Calculated properties

LDA+SOC predicts that a freestanding sheet of MoReS₄ (Pm, No. 6) (2-layer slab) has a work function of 4.7 eV.

DFT (r2SCAN) gives the (112̄0) surface plane of palladium monoselenide (PdSe) (P6₃/mmc, No. 194) (5.7 Å thin film) a work function of 5.0 eV.

DFT-PBEsol predicts that the (100) surface of NiAg2Cu3 (C2/m) (8.0 Å film) has a work function of 4.5 eV.

r²SCAN+D3(BJ)-ATM gives a freestanding sheet of STeTi (+3% in-plane biaxial strain) (remark: doubtful) a work function of 5.0 eV.

r²SCAN+rVV10 predicts that PbSe₂Ta (112̄0) (P6̄m2, No. 187) (3.4 Å thin film) has a work function of 4.6 eV.

DFT-PBEsol predicts that B2 MoTa (110) (13.6 Å thin film) has a work function of 4.7 eV.

PBE+D3(BJ) gives a freestanding sheet of ScTe₁₀V (Amm2, No. 38) (1L) (remark: doubtful) a work function of 4.7 eV.

DFT-PBEsol predicts that Pb substituting for Bi in a sheet of BiSbS3 (1 in 4) has a work function of 6.0 eV.

DFT (LDA) gives the (010) surface of IrPtGeSi (Pmn21) (11.0 Å film) a work function of 4.9 eV.

DFT-PBEsol gives H-phase CSTi₂ (112̄0) (7.9 Å thin film) a work function of 3.8 eV.

DFT-PBE gives Si₂Sn (110) (I4₁/amd, No. 141) (8.7 Å thin film) a work function of 4.6 eV.

DFT (r2SCAN) gives GeSiTi (001) (C2/c, No. 15) (6.5 Å thin film) a work function of 3.9 eV.

DFT-PBE gives CaCo₂Ge₂ (101) (I4/mmm, No. 139) (7.4 Å thin film) a work function of 4.3 eV.

DFT (LDA) predicts that a freestanding sheet of S₂TaTe₂W (Cm, No. 8) (2-layer slab) (remark: doubtful) has a work function of 5.8 eV.

DFT (r2SCAN) gives a (110)-cut slab of CdPt₂Zn (t ≈ 8 Å, outermost Cd atoms replaced with In) a work function of 4.6 eV.

DFT-PBEsol gives L12 Fe₃Ga (111) (8.3 Å thin film) a work function of 4.9 eV.

r²SCAN+SOC gives CHfNTi (112̄0) (R3m, No. 160) (7.8 Å thin film) a work function of 3.2 eV.

DFT-PBE gives O₄SiSn (001) (P4̄2₁m, No. 113) (11.9 Å thin film) (remark: doubtful) a work function of 5.2 eV.

DFT (r2SCAN) gives Hf₃N₄Zr (100) (Imm2, No. 44) (7.8 Å thin film) a work function of 4.1 eV.

DFT-PBE predicts that the (112̄0) surface plane of tantalum monophosphide (TaP) (P6̄m2, No. 187) (13.1 Å thin film) has a work function of 4.2 eV.

DFT-PBE gives a (110)-cut slab of Al₂NiRu (t ≈ 10 Å, outermost Al atoms replaced with Cu) a work function of 4.9 eV.

DFT-PBE predicts that CoO₄Sb (100) (I4̄m2, No. 119) (7.8 Å thin film) has a work function of 5.6 eV.

r²SCAN+SOC predicts that HfN₃TiZr (010) (Imm2, No. 44) (4.4 Å thin film) has a work function of 2.6 eV.

DFT (r2SCAN) predicts that HfSiTi (001) (Cmcm, No. 63) (10.7 Å thin film) has a work function of 3.9 eV.

DFT-PBEsol gives Cu₂Pt (001) (I4/mmm, No. 139) (4.9 Å thin film) a work function of 4.4 eV.

DFT-PBEsol predicts that the (110) surface of Fe2PtPd (Pmmm) (4.3 Å film) has a work function of 5.0 eV.

PW91 predicts that the (110) surface of HfZrC2 (P4/mmm) (7.0 Å film) has a work function of 3.6 eV.

DFT (r2SCAN) gives the (110) surface of YPtSb (F-43m) (9.2 Å film) a work function of 3.6 eV.

DFT-PBEsol gives C₂TaV (112̄0) (R3̄m, No. 166) (4.6 Å thin film) a work function of 4.3 eV.

DFT-PBE gives Al₄Ni (001) (I4/m, No. 87) (5.8 Å thin film) a work function of 4.4 eV.

DFT-PBEsol predicts that a (112̄0)-cut slab of AuPd (roughly 7 Å in thickness, a {110} face of the cubic parent, outermost palladium substituted with silver) has a work function of 4.9 eV.

DFT-PBE predicts that a (001)-cut slab of GeSiW (~12 Å slab cut parallel to {101} of the tetragonal parent structure, with Pd occupying the outermost Ge sites) has a work function of 4.5 eV.